Al4Sr [#139] / r2SCAN meta-GGA / one-dimensional rms displacement of Sr atoms at 0 K: 0.045 angstrom / one-dimensional rms displacement of Al atoms at 0 K: 0.057 angstrom
CdC2O4 [P21/c] / r2SCAN meta-GGA / one-dimensional rms displacement of Cd atoms at 0 K: 0.041 angstrom / one-dimensional rms displacement of C atoms at 0 K: 0.054 angstrom / one-dimensional rms displacement of O atoms at 0 K: 0.064 angstrom
Cd2P3Cl [C2/c] / r2SCAN meta-GGA / one-dimensional rms displacement of Cd atoms at 0 K: 0.047 angstrom / one-dimensional rms displacement of P atoms at 0 K: 0.049 angstrom / one-dimensional rms displacement of Cl atoms at 0 K: 0.068 angstrom
BeMgSi2As4 [#82] / r2SCAN meta-GGA / one-dimensional rms displacement of Mg atoms at 0 K: 0.057 angstrom / one-dimensional rms displacement of Be atoms at 0 K: 0.071 angstrom / one-dimensional rms displacement of Si atoms at 0 K: 0.048 angstrom / one-dimensional rms displacement of As atoms at 0 K: 0.041 angstrom